Simulation summary

Within DFT (r2SCAN), the (100) facet of tetragonal LiSbTe₂ in P4̄2₁m (t_film = 14.6 Å) is found to have an electron affinity (EA) of 4.32 eV.